{"compound": "Sc2Hg3Sb4", "space_group": "P-43m", "system": "uniaxially strained by +1.2% along [110]", "method": "GGA-PBEsol", "volume per atom [Å^3/atom]": 31}